DFT results

* Al$_{4}$P$_{2}$AsSb [Pmm2, No. 25], uniaxial strain ε = +0.5% along [100]: GFN1-xTB (tight binding) energy relative to the unstrained cell 0.153 meV/atom, uniaxial stress, positive in tension 0.438 GPa
* SmLa [R$\bar{3}$m, No. 166], uniaxial strain ε = -0.75% along [1$\bar{1}$00]: PET-OMat-S (machine-learned potential) energy relative to the unstrained cell 0.207 meV/atom, uniaxial stress, positive in tension -0.257 GPa
* Al$_{4}$SbAs$_{3}$ [P$\bar{4}$3m, No. 215], under uniaxial strain of +3% in the [001] direction, other dimensions fixed: GFN1-xTB (tight binding) energy relative to the unstrained cell 5.537 meV/atom, uniaxial stress, positive in tension 2.569 GPa
* W3Al [Immm], +2.4% uniaxial strain along [001]: EAM (force field) energy relative to the unstrained cell 8.276 meV/atom, uniaxial stress, positive in tension 6.760 GPa
* Ru$_{4}$IrNi$_{3}$ [Fmm2, No. 42], -2% (010) biaxial strain: PET-OMat-S (machine-learned potential) energy relative to the unstrained cell 16.38 meV/atom, mean in-plane stress, positive in tension -10.71 GPa
* cubic perovskite barium ruthenium trioxide [Pm$\bar{3}$m, No. 221], uniaxial strain ε = +1% along [111]: SevenNet-0 (machine-learned potential) energy relative to the unstrained cell 0.749 meV/atom, uniaxial stress, positive in tension 1.734 GPa
* CsCu2Br3 [Cmcm], -1% uniaxial strain along [010]: PET-OMAD-S (machine-learned potential) energy relative to the unstrained cell 0.084 meV/atom, uniaxial stress, positive in tension -0.101 GPa
* NiCu$_{7}$ [C2/m, No. 12], +1.2% (001) biaxial strain: PET-OMat-S (machine-learned potential) energy relative to the unstrained cell 2.897 meV/atom, mean in-plane stress, positive in tension 3.225 GPa
* Hf$_{3}$ZrSe$_{8}$ [Amm2, No. 38], -1.5% (001) biaxial strain: DFT (PBEsol) energy relative to the unstrained cell 6.835 meV/atom, mean in-plane stress, positive in tension -3.195 GPa
* Ti$_{3}$Pt$_{2}$CuAl$_{6}$ [Imm2, No. 44], (010) biaxial strain, ε$_{∥}$ = +3%, ε$_{⊥}$ = 0: EAM (force field) energy relative to the unstrained cell 17.40 meV/atom, mean in-plane stress, positive in tension 4.921 GPa
* MgI2 [R-3m], -2.4% biaxial strain in the (0001) plane, other dimensions held: vdW-DF energy relative to the unstrained cell 8.553 meV/atom, mean in-plane stress, positive in tension -1.638 GPa
* MgZnSe$_{2}$ [P3m1, No. 156], uniaxial strain ε = +2.25% along [11$\bar{2}$0]: PET-OMat-S+D3(BJ) (machine-learned potential) energy relative to the unstrained cell 2.011 meV/atom, uniaxial stress, positive in tension 1.165 GPa